Calculated properties

Sr3In (space group P6_3/m, #176)
functional: GGA-PBEsol
formation energy from the elements: -0.26 eV per atom

SrZr4Te8 (space group C2/m, #12)
functional: GGA-PBEsol
mean atomic volume: 33.3 Å3/atom

La2MnTiO6 (space group P21/c)
functional: r²SCAN
magnetization M: 0.00 Bohr magnetons per atom

ZnBeTe2 (space group P-4m2, #115)
functional: Boltzmann equation in r2SCAN+rVV10
proportion of κL due to wave-like phonon tunnelling at 300 K (Boltzmann equation, r2SCAN): 0.19 %
κph anisotropy ratio (max/min, 300 K, r2SCAN-BTE): 1.20
lattice thermal conductivity along the least conductive direction at 300 K (BTE, r2SCAN): 18.86 W/(m·K)
average phonon broadening relative to mode frequency at 300 K from the BTE with the r2SCAN functional: 0.50 %
BTE-calculated mean phonon thermal conductivity κph at 300 K using the r²SCAN functional: 21.38 W/(m·K)

PbSiTeO6 (space group P312, #149)
functional: HSE
magnetization M: 0.00 Bohr magnetons per atom

Ta3O7F (space group Cmmm, #65)
functional: r2SCANh
magnetization M: 0.00 Bohr magnetons per atom

Nd2(CN2)NCl (space group Cmmm)
functional: HSE
remark: 4f levels left out
computed lowest direct bandgap: 3.36 eV
computed band-gap energy (incl. SOC): 2.58 eV

Zn3Ti2O7 (space group Cmc2_1, #36)
functional: an optimally tuned hybrid (PBE-based)
tuned short-range exact-exchange admixture: 21.3 %
spatial spread of the Wannier orbital on which the hybrid functional is tuned: 1.11 Å²